Calculated properties

## V4Rb3CsF12 (space group #229)
r2SCAN+U results
atomic volume: 14.9 Å³ per atom

## Mg2Ba2Sb2Te (space group #166)
r2SCAN+rVV10 results
shear modulus: 25 GPa
Young's modulus E: 61 GPa

## HfAgSbSe4 (1 0 0) surface (space group #91), slab: large
the study of adsorption in HSE06+D4 (starting from r2SCAN's structures) results
ΔE_ads(CO) at the HSE06-D4 level: -0.54 eV

## BiCuCl4 (space group P21/c)
HSE06 hybrid DFT results
calculated band gap: 3.14 eV

## K2SnO3 (potassium stannate) (space group #62)
r2SCAN meta-GGA results
shear modulus: 25 GPa
Young's modulus E: 64 GPa

## Au2Pt6CaNaB2 (0001) surface (space group #191), slab: large
r2SCAN meta-GGA results
hydrogen adsorption energy calculated with the r²SCAN functional: -0.49 eV
sulfur adsorption energy calculated with the r²SCAN functional: -1.36 eV
r2SCAN-calculated ΔΔE_ads(H − S): 0.86 eV

## MgCs3Cl5 (space group #140)
r2SCAN+rVV10 results
bulk modulus B_0: 16 GPa

## CaNiGe (space group P21/c), (20-1) surface, no spin
r2SCAN meta-GGA results
specific surface energy: 0.95 J/m^2